With hybrid DFT (HSE06), we obtain for Y on C's site in 3C-SiC (F-43m) (remark: a charge may not be stable; not checked against measurements) a trap level E$_t$ − E$_v$ (4+/3+) of 0.26 eV, a trap depth E$_c$ − E$_t$ (4+/3+) of 1.96 eV, a trap level E$_t$ − E$_v$ (2+/+) of 1.64 eV, a trap depth E$_c$ − E$_t$ (2+/+) of 0.59 eV, a trap level E$_t$ − E$_v$ (+/0) of 1.77 eV and a trap depth E$_c$ − E$_t$ (+/0) of 0.45 eV. Calculations on sulfur substituting for nitrogen (SN) in β-Si$_3$N$_4$ (P6$_3$/m) (at the 2c position, 3 × Si at ⟨d⟩ = 1.73 Å) with G₀W₀@r²SCAN + r²SCAN relaxation energies (remark: the host's gap may be too narrow; not converged with the cell's size; not checked against measurements) yield a trap level E$_t$ − E$_v$ (+/−) of 4.32 eV. With PBEsol on r²SCAN geometries, we obtain for lead interstitial in amorphous Si$_3$N$_4$ (averaged over the lowest-energy site in each cell) (remark: not checked against measurements; a learned potential made the glass; the guest binds to a flaw of the glass in some cells) a trap level E$_t$ − E$_v$ (2+/0) of 1.04 eV. Calculations on interstitial Li in monoclinic HfO2 (P21/c) (net spin 0 μB at charge +1 and 1 μB at charge 0) with HISS (remark: one charge is never the lowest (negative U); this method missed its lab check) yield a trap level E$_t$ − E$_v$ (+/0) of 6.20 eV and a trap depth E$_c$ − E$_t$ (+/0) of 0.37 eV.